DFT (r2SCAN) predicts that ScAl2 in P63/mmc has a plasma frequency of 3.99 eV, a rms Fermi velocity of 4.56 ×10⁵ m/s, a resistivity times mean free path of 15.1 ×10⁻¹⁶ Ω m², a lowest plasma frequency of 3.94 eV, a highest plasma frequency of 4.09 eV and a resistivity times mean free path along best axis of 14.8 ×10⁻¹⁶ Ω m².
DFT (r2SCAN) predicts that Nb4VMo5 in P4/mmm has a plasma frequency of 7.64 eV, a rms Fermi velocity of 7.91 ×10⁵ m/s, a resistivity times mean free path of 7.08 ×10⁻¹⁶ Ω m², a lowest plasma frequency of 7.01 eV, a highest plasma frequency of 7.94 eV and a resistivity times mean free path along best axis of 6.54 ×10⁻¹⁶ Ω m².
DFT (r2SCAN) gives La4CoRu3Si4 in P-4m2 a plasma frequency of 2.60 eV, a rms Fermi velocity of 2.93 ×10⁵ m/s, a resistivity times mean free path of 23.1 ×10⁻¹⁶ Ω m², a lowest plasma frequency of 2.45 eV, a highest plasma frequency of 2.87 eV and a resistivity times mean free path along best axis of 19.7 ×10⁻¹⁶ Ω m².
DFT (r2SCAN) gives Ni6ZnP3 in Cmc21 a plasma frequency of 2.53 eV, a rms Fermi velocity of 2.80 ×10⁵ m/s, a resistivity times mean free path of 23.5 ×10⁻¹⁶ Ω m², a lowest plasma frequency of 1.71 eV, a highest plasma frequency of 3.42 eV and a resistivity times mean free path along best axis of 13.5 ×10⁻¹⁶ Ω m².
DFT (r2SCAN) gives YSc2Zr in C2/m a plasma frequency of 1.87 eV, a rms Fermi velocity of 1.82 ×10⁵ m/s, a resistivity times mean free path of 27.6 ×10⁻¹⁶ Ω m², a lowest plasma frequency of 1.48 eV, a highest plasma frequency of 2.37 eV and a resistivity times mean free path along best axis of 17.7 ×10⁻¹⁶ Ω m².
DFT (r2SCAN) predicts that TaPd6Cu3 in P21/m has a plasma frequency of 2.96 eV, a rms Fermi velocity of 3.52 ×10⁵ m/s, a resistivity times mean free path of 21.8 ×10⁻¹⁶ Ω m², a lowest plasma frequency of 2.43 eV, a highest plasma frequency of 3.28 eV and a resistivity times mean free path along best axis of 18.4 ×10⁻¹⁶ Ω m².
DFT (r2SCAN) gives BaCa3Rh in Pmma a plasma frequency of 2.08 eV, a rms Fermi velocity of 3.52 ×10⁵ m/s, a resistivity times mean free path of 43.4 ×10⁻¹⁶ Ω m², a lowest plasma frequency of 1.61 eV, a highest plasma frequency of 2.70 eV and a resistivity times mean free path along best axis of 27.1 ×10⁻¹⁶ Ω m².
r2SCAN+rVV10 predicts that Ca5Y3Se8 in R-3m has a plasma frequency of 3.86 eV, a rms Fermi velocity of 6.59 ×10⁵ m/s, a resistivity times mean free path of 23.0 ×10⁻¹⁶ Ω m², a lowest plasma frequency of 3.43 eV, a highest plasma frequency of 4.06 eV and a resistivity times mean free path along best axis of 21.6 ×10⁻¹⁶ Ω m².